{"formula": "pristine β-Si3N4(0001)", "case": "surface N atom (bonded to 2 Si, and to In of the adsorbate; 0.2 Å below the adsorbate-free surface's top heavy atom) beside intact adsorbed InMe3, coverage 0.67 per nm²", "xc": "r2SCAN on r2SCAN+rVV10 geometries", "remark": "the surface is metastable, as it has a lower form; partly dissociated, with a bond stretched by over 18%; at best metastable, as a reacted form is lower", "N Bader charge (ground state) [e]": -2.11, "QTAIM charge of N in the presence of the core hole, including the hole's charge [e]": -1.63}